First-principles data

- Br-covered Rh(111) (1.0 Br atoms per nm² on the terrace), etch step *RhBr2 + *Br → RhBr3(g) (the Rh is an adatom, and takes Br from the terrace), 0.99 nm² cell: transition-state theory on r²SCAN+rVV10 (remark: not checked against measurements; a higher saddle may lie on the way; r2SCAN+rVV10's magnetism here may be an artefact; the products lie above the transition state) base-10 logarithm of the rate constant over the barrier, in s⁻¹, at 25 °C 6.3, base-10 logarithm of the rate constant over the barrier, in s⁻¹, at 250 °C 9.0, base-10 logarithm of the rate constant over the barrier, in s⁻¹, at 600 °C 10.5
- Al2Cu (I4/mcm, No. 140), N_i: RPBE + defect scattering theory (remark: not checked against measurements) Tr(Δρ0)/(3c) (c → 0) 9.48 μΩ cm per at.%
- F in place of one N atom in the top plane of the N-terminated ε-TaN(10-11) surface: RPBE on rescaled rev-vdW-DF2 geometries (remark: the same calculation in rev-vdW-DF2 missed its lab check on pure metals; metastable, as the impurity lies lower away from the site) substitution energy (F taken from gaseous HF minus ½ H2, N returned to gaseous NH3 minus 3/2 H2) 0.66 eV, segregation energy E_seg with respect to the same type of site at a depth of 4.8 Å (negative if this site is favoured) -2.89 eV
- gas-phase dissociation HfPhCl3⁺ → HfPhCl2⁺ (rearranged) + Cl: ωB97M-V//ωB97X-D3(BJ) (remark: not checked against measurements) ΔE of dissociation at 0 K 3.03 eV
- Si(111):H with one H per top Si, etch step (*Si)GeCl3 + H(g) → *Si• + GeHCl3(g) (H• breaking the last Ge-Si back bond, from the Ge side), 1.15 nm² cell: r²SCAN+rVV10 (remark: its electronic state is in doubt; the saddle covers only a later part of the step) zero-point vibrational energy correction to the reaction barrier from the path's starting geometry -0.01 eV
- elementary step CH3CH2CH2* + * → CH3CHCH2* + H* on CoSi2(111) with Si termination: harmonic transition-state theory on r²SCAN+rVV10//rev-vdW-DF2 (remark: the same calculation in rev-vdW-DF2 missed its lab check on barriers) decadic logarithm of the forward rate coefficient in s⁻¹ at 200 °C 2.2, decadic logarithm of the forward rate coefficient in s⁻¹ at 300 °C 4.0, decadic logarithm of the forward rate coefficient in s⁻¹ at 400 °C 5.3, log10 of the reverse rate coefficient in s⁻¹ per surface site at 300 °C, for unit coverages of the reacting species 6.6
- gas-phase dissociative ionization e⁻ + SnMe3(NCO) → SnMe3 + NCO⁺ + 2 e⁻: PBE0-D3(BJ)//ωB97X-D3(BJ) (remark: not checked against measurements) 0 K thermochemical threshold energy 15.86 eV
- gas-phase dissociation ZrCl4(C2H4)⁺ (in loosely held pieces) → ZrCl3(C2H4)⁺ + Cl: ωB97M-V//ωB97X-D3(BJ) (remark: not checked against measurements; DFT may falsely share the charge between the ion's pieces) ΔE of dissociation at 0 K 1.46 eV
- InGaZnO4 quenched into the amorphous state at 270 K ps⁻¹, In atom (neighbours O at 2.10, 2.11, 2.12, 2.12 and 2.29 Å; nearest metal Ga at 3.33 Å; 2.24 Å from the defect) at an O vacancy (charge +2; the missing O was bonded to 3 In and 1 Ga; nearest metals In at 2.0 Å, In at 2.2 Å, Ga at 2.8 Å, In at 2.8 Å and In at 3.5 Å): DFT (r2SCAN) (remark: not checked against measurements; a learned potential made the glass; the structure isn't a minimum in HSE06; includes a lasting rearrangement of the glass; without the cell's charged background, about 0.2 eV higher per unit of positive charge; with the core hole its sign may differ) initial-state indium 1s core-electron binding energy minus its mean value in the film without defects 0.14 eV, defect-induced initial-state shift in the In 1s binding energy of the same atom 0.47 eV
- the gas-phase reaction MoCl4(NCMe)2 → MoCl3(NCMe)2 + Cl, NCMe: acetonitrile: PBE0-D3(BJ) r(Mo-Cl), leaving ligand, reactant geometry 2.331 Å, Wiberg-Mayer bond order to the leaving group (total) 0.79, k_rel (relaxed force constant) of the bond undergoing dissociation 174 N/m, total Bader charge of the departing ligand in the reactant complex -0.56 e, De to unrelaxed fragments 319 kJ mol⁻¹
- isolated slab with 6 metal-atom layers built from bulk non-polar Pbcn ZrO2 in the (100) orientation, indexed on a 5.0 × 5.6 × 5.2 Å cell, in-plane lattice relaxed, with areas as cut, bare: r²SCAN+rVV10 (remark: not checked against measurements; the Pbcn crystal isn't quite a minimum; the film left that phase as it relaxed, and what it became depends on the search) ⟨dM–O⟩ for μ_2-O at the higher-E_vac surface 2.04 Å, Bader charge averaged over O atoms bound to 2 cations on the face of higher vacuum level -1.27 e, ⟨dM–O⟩ for μ_3-O at the higher-E_vac surface 2.13 Å, Bader charge averaged over O atoms bound to 3 cations on the face of higher vacuum level -1.35 e, ⟨dM–O⟩ for μ_4-O at the higher-E_vac surface 2.22 Å, Bader charge averaged over O atoms bound to 4 cations on the face of higher vacuum level -1.36 e
- W(110)–Rh(111) contact (bcc W, fcc Rh), listed from the bottom up, matched at 5:6 surface cells, strained by up to 1.9%, each crystal's close-packed rows turned from the last one's by 19°: PBEsol with spin–orbit coupling + Landauer transport (remark: the same calculation in r2SCAN missed its lab check; an idealized interface; a lower structure may exist) specific resistance 1.59 fΩ m², mean probability of electron backscattering into the lower W for incidence from that side 45.3 %, mean electron reflectance for downward incidence from the upper Rh 81.7 %, Landauer conductance per unit cross-sectional area 0.3984 ×10¹⁵ S/m²
- the gas-phase dissociative ionization e⁻ + WH2Cl4 → WHCl4 + H⁺ + 2 e⁻: r²SCAN-D4//ωB97X-D3(BJ) (remark: not checked against measurements) 0 K thermochemical threshold energy 15.65 eV
- self-trapped holes (a peroxide at charge +2) in amorphous In-Zn oxide (In:Zn = 5:1), charge +2, as a peroxide ion, with O bonded to In at 2.14 Å, In at 2.22 Å, and O bonded to In at 2.13 Å, In at 2.25 Å, In at 2.58 Å: DFT (r2SCAN) (remark: a learned potential made the glass; the holes would rather be in the valence band) distance between the two bonded oxygen atoms 1.494 Å, highest defect-mode frequency in the harmonic, fixed-host approximation 875 cm-1, mean QTAIM charge of those O atoms -0.71 e
- gaseous InMe(NH2)2, name: diamido(methyl)indium: binary-encounter-Bethe (BEB) theory on Hartree-Fock orbitals with an ωB97M-V threshold (remark: not checked against measurements) electron-impact ionization rate constant (Maxwellian EEDF, Te = 2 eV) 4e-16 m³/s, electron-impact ionization rate constant (Maxwellian EEDF, Te = 3 eV) 2.9e-15 m³/s, electron-impact ionization rate constant (Maxwellian EEDF, Te = 5 eV) 1.7e-14 m³/s, electron-impact ionization rate constant (Maxwellian EEDF, Te = 10 eV) 8.5e-14 m³/s
- CO adsorbed on bare β-Si3N4(0001), coverage 0.67 per nm², intact: HSE06-D3//r²SCAN+rVV10 (remark: not checked against measurements; the surface is metastable, as it has a lower form) adsorbate binding energy Eb (more negative = stronger binding) -1.98 eV
- bare Mo(110), bis(diethylamino)silane adsorbed on a full inhibitor layer of (dimethylamino)trimethylsilane (bound by SiMe3(NMe2) → SiC5H14N* + ½ H2; 2.0 per nm²), less one molecule per cell,, 1.54 nm² cell: transition-state theory on optB88-vdW//r²SCAN+rVV10 (remark: not checked against measurements; with estimated vibrations) Arrhenius activation energy for molecular desorption (250 °C) 3.15 eV, decadic logarithm of the molecular desorption rate constant in s⁻¹ at 150 °C -17.4, decadic logarithm of the molecular desorption rate constant in s⁻¹ at 250 °C -10.1, decadic logarithm of the molecular desorption rate constant in s⁻¹ at 350 °C -5.3
- gaseous SiHFCl2, name: dichlorofluorosilane: binary-encounter-Bethe (BEB) theory on Hartree-Fock orbitals with an ωB97M-V threshold (remark: not checked against measurements) E(σ_max) for electron-impact ionization 78 eV
- AlIr (Pm-3m, No. 221), O_i diffusion, at the highest saddle for diffusion in three dimensions, O next to 2 Al and 1 Ir: DFT (r2SCAN) (remark: the real crystal is probably full of vacancies, unlike this ideal one) partial charge on oxygen from Bader analysis -1.45 e, Bader atomic volume of oxygen 9.2 Å3
- bond scission of adsorbed SiF2CH3 that gives SiFCH3* and F* on tungsten (110): r²SCAN+rVV10//rev-vdW-DF2 (remark: the same calculation in rev-vdW-DF2 missed its lab check) activation energy from the adsorbed reactant 0.59 eV
- GaAs(110) surface terminated by one OH per top-layer Ga and one H per top-layer As, reaction O-H* + SiMe3(NMe2) → O-SiMe3* + HNMe2 (first ligand exchange), 1.35 nm² cell: r²SCAN+rVV10 zero-point energy correction to the activation energy from the adsorbed state -0.01 eV, ZPE correction to the apparent activation barrier, measured from the separated reactants 0.01 eV, change in zero-point energy on adsorption, before reaction 0.02 eV, zero-point correction to ΔE_rxn, from the separated reactants to the separated products 0.07 eV
- amorphous In2O3, In atom (bonded to 5 O; to 6 O without the defect; 2.07 Å from the defect) at an O vacancy (charge 0; the missing O was bonded to 4 In; nearest metals In at 1.6 Å, In at 2.1 Å, In at 2.1 Å and In at 2.7 Å): LAK on r²SCAN geometries (remark: such values missed their lab check, which had only other elements; a learned potential made the glass; it may ionize in a larger cell) C_Q (e²qQ/h) of ¹¹⁵In -135 MHz
- cubic diamond (C), B_C–V_C pair, in the lowest form on its migration path: hybrid DFT (HSE06) (remark: the pair may not be bound; the same calculation in r2SCAN missed its lab check) lowest of the three principal elastic dipole components, charge -2, Fermi level pinned to the VBM (positive = lattice dilation) -15.6 eV, second-largest principal value of the elastic dipole tensor Pij at q = -2 with the Fermi level at the valence band edge (positive sign for expansion) 6.6 eV, largest elastic dipole eigenvalue at charge -2, Fermi energy at the valence-band maximum (positive if the lattice expands) 17.4 eV
- B2 ZnCu: RPBE unit-cell edge length a 3.0014 Å [lab value: a = 2.946 Å (CsCl type)]